r2SCAN+rVV10 predicts that the band of the wag of CH2 bonded to C and N (2 modes per cell) at the reacting site after the step O-H* + O-Hf(NEtMe)3* → (O)2Hf(NEtMe)2* + HNEtMe (earlier: Hf(NEtMe)4 binds at O-H and loses NEtMe as HNEtMe) on amorphous SiO2 with 4.1 OH per nm² (1.5 nm² cell) (remark: one small patch, and a learned potential made the glass; the product may have lower forms) has a participation of the named motion in the band of 70 %.